First-principles data

Task: estimate the DFT (PBE) result for an ultrathin sheet of HfZrS4 (uniaxially strained by +2.4% along a shortest lattice vector).
Answer: VBM depth below vacuum 6.54 eV